Computed values

| crystal | case | functional | remark | result |
|---|---|---|---|---|
| Si at the Rh(111)/TiN(111) coincidence interface with Ti-terminated TiN | one impurity atom per 1.00 nm², near-coincidence match of 16:13 surface cells, in-plane rotation 13.9°, misfit accommodated by straining TiN -0.4% and -0.4% | r2SCAN | not checked against measurements; an idealized interface, with no sites tried inside the TiN; the conductor would break within itself first | E_seg^FS, solute from a bulk substitutional site in Rh to the TiN fracture surface (negative = binding) 1.05 eV |
| gas-phase reaction SiMeCl3 + HF → SiMeFCl2 + HCl | - | transition-state theory on PBE0-D3(BJ) | not checked against measurements; the barrier from the reactants' complex may be much higher | log10 of the reaction frequency per molecule (s⁻¹) in 100 Pa of co-reactant at 200 °C -9.7; log10 of the reaction frequency per molecule (s⁻¹) in 100 Pa of co-reactant at 300 °C -7.5; log10 of the reaction frequency per molecule (s⁻¹) in 100 Pa of co-reactant at 400 °C -5.9 |
| amorphous In-Ga-Zn-O (In:Ga:Zn = 2:3:1) | O atom (bonded to 2 Ga and 1 Zn; 2.72 Å from the defect) at an O vacancy holding two H (charge 0; as two H on metals; the missing O was bonded to 1 In and 2 Ga; nearest metals Ga at 1.8 Å, In at 2.1 Å, Ga at 2.5 Å, Zn at 3.3 Å and Ga at 3.4 Å) | HSE06 on r2SCAN geometries | such values missed their lab check; a learned potential made the glass | ¹⁷O quadrupole coupling C_Q (eQV_zz/h) 5.79 MHz |
| amorphous SiO2 with 4.1 OH per nm² | NH3 adsorbed on a full inhibitor layer of (dimethylamino)trimethylsilane (bound by SiMe3(NMe2) + H* → SiC3H9* + C2H7N; 2.8 per nm²), 1.45 nm² cell | transition-state theory on r2SCAN+rVV10 | this method missed its lab check on layers' densities and losses; one patch of a glass that a learned potential made; the slab has a lower form | Arrhenius activation energy of molecular desorption at 250 °C 0.25 eV; log10 of the attempt frequency for molecular desorption in s⁻¹ at 250 °C 14.9; base-10 logarithm of the rate constant for desorption of the intact molecule in s⁻¹ at 150 °C 11.9; base-10 logarithm of the rate constant for desorption of the intact molecule in s⁻¹ at 250 °C 12.5; base-10 logarithm of the rate constant for desorption of the intact molecule in s⁻¹ at 350 °C 12.9; base-10 logarithm of the rate constant for desorption of the intact molecule in s⁻¹ at 450 °C 13.1 |
| gaseous GaO | name: gallium monoxide | binary-encounter-Bethe (BEB) theory on Hartree-Fock orbitals with an ωB97M-V threshold | not checked against measurements | peak value of the total electron ionisation cross-section Q_ion 4.12 Å²; electron energy at the ionization cross section maximum 86 eV |
| substitutional Al on Sc sites at the Al3Sc(111)/O-terminated α-quartz SiO2(0001) coincidence interface | interface area per antisite atom 0.87 nm², commensurate at 3:4 surface cells, 30° twist, SiO2 strains 1.7% / 1.7% | r2SCAN | not checked against measurements; an idealized interface, with no sites tried inside the SiO2; the partner has distorted; a lower structure may exist; the antisite atom relaxes over 1 Å off that site | minimum segregation energy over all sites, relative to a substitutional site in bulk Al3Sc (negative if bound) -1.11 eV |
| N on Si's site near the interface of HfO2/SiO2 on Si0.75Ge0.25(001) strained to Si | 2.7 Å into the Si0.75Ge0.25 from interface 1, the upper (001) face of Si0.75Ge0.25 against SiO2 | TASK | one site in one model; the same calculation in HSE06 missed its lab check | Fermi level position above the Si0.75Ge0.25 VBM where the stable charge state changes between 0 and -1 0.45 eV |
| Y-doped, O-deficient tetragonal HfO2 (P42/nmc) with Y on 6.25% of cation sites and compensating vacancies on 1.56% of O sites | lattice-matched to the polar phase's (001) plane under -1% biaxial strain, own minimum-energy orientation, cation disorder from a single Hf30Y2O63 SQS | LDA | the same calculation in r2SCAN+rVV10 missed its lab check; functionals disagree widely | mean static dielectric constant at fixed strain 42.2; static ε^S_33 in the film frame, with the fourfold axis in the film plane 54.1; smallest principal component of the clamped static dielectric tensor 20.6; intermediate principal value of the clamped static dielectric tensor 45.6; largest principal static dielectric constant at fixed strain 60.4 |